| Formula | Symmetry | Theory | Bulk modulus B0 [GPa] |
|---|---|---|---|
| InGeTe3 | R-3 | r²SCAN+rVV10 | 27 |